Simulation summary

LAK on r²SCAN geometries run on InGaZnO4 in the amorphous phase, Zn atom (neighbours O at 1.93, 1.98 and 2.02 Å; H at 1.66 Å; nearest metal Ga at 2.89 Å; 1.66 Å from the defect) at interstitial H (charge -1; as H on metal; nearest metals Zn at 1.7 Å, Zn at 1.7 Å, Ga at 2.2 Å, In at 2.8 Å and In at 3.0 Å) (remark: such values missed their lab check; a learned potential made the glass; usually not the lowest form at this charge) finished: electric quadrupole interaction constant C_Q(⁶⁷Zn) = 16.1 MHz, electric field gradient asymmetry parameter = 0.53